Computed values

According to r2SCAN, orthorhombic ZrTi2N3 [Immm] has a formation energy of -1.93 eV/atom.
According to PBE+U, rhombohedral Co7SnO12 [R-3] has a formation energy of -1.25 eV/atom.